Simulation summary

[r²SCAN] Cr3FeP4 in Pm: net magnetic moment = 0.30 μB/atom
[r²SCAN] Y3Pd5Al in Imma: interband ε2 (3 eV) = 10, interband ε2 (5 eV) = 6.3
[r²SCAN] Ce2Ir3Be in R-3m, No. 166: formation energy = -0.80 eV/atom
[r²SCAN] filled skutterudite ThRu4P12: bulk over shear modulus = 1.39, longitudinal sound speed = 7.40 km/s, transverse sound speed = 4.48 km/s, mean sound speed = 4.96 km/s, Debye temperature = 592 K, minimum lattice thermal conductivity = 1.5 W/(m K)
[r²SCAN+rVV10 shifted to the HSE06 gap] BaAuSbTe3 in P21/m: computed onset above band gap = 0.56 eV, onset of direct absorption at 10 per μm = 1.80 eV, direct absorption at 589 nm = 22 per μm, efficiency of an ideal solar cell 0.5 μm thick by direct absorption = 17.5 %
[HSE06] RbCuCl3 in C2/c: sizes of the largest moments within atomic spheres (Cu) = 0.66 μB, sizes of the largest moments within atomic spheres (Cl) = 0.13 μB
[r²SCAN] GdAu2Si2 in I4/mmm, No. 139: mean Bader basin volume (Gd) = 17.7 Å³, mean Bader basin volume (Au) = 21.7 Å³, mean Bader basin volume (Si) = 15.8 Å³
[r²SCAN+rVV10] K3HgBr5 in I4/mcm, No. 140: electrons per atom (filled shells, K 3p) = 6.0, band centre from the valence band top (filled shells, K 3p) = -12.61 eV, electrons per atom (filled shells, Hg 5d) = 10, band centre from the valence band top (filled shells, Hg 5d) = -6.17 eV, electrons per atom (filled shells, Br 4p) = 5.7, band centre from the valence band top (filled shells, Br 4p) = -1.55 eV
[r²SCAN+rVV10] PuHBr2 in P63/mmc: formation energy = -1.55 eV/atom
[r²SCAN] Y2FeNiC in P4/mmm, No. 123: elastic constant (C11) = 219 GPa, elastic constant (C12) = 45.3 GPa, elastic constant (C13) = 27.8 GPa, elastic constant (C33) = 292 GPa, elastic constant (C44) = 36.2 GPa, elastic constant (C66) = 45.0 GPa
[r²SCAN+rVV10] C9H10Br3NO in P-1, No. 2: electrons per atom (filled shells, C 2p) = 2.6, band centre from the valence band top (filled shells, C 2p) = -4.77 eV, electrons per atom (filled shells, H 1s) = 0.7, band centre from the valence band top (filled shells, H 1s) = -5.09 eV, electrons per atom (filled shells, O 2p) = 4.7, band centre from the valence band top (filled shells, O 2p) = -3.60 eV
[r²SCAN] La2PtSn4 in Amm2, No. 38: permittivity at 633 nm (ε1) = 3.3, permittivity at 633 nm (ε2) = 22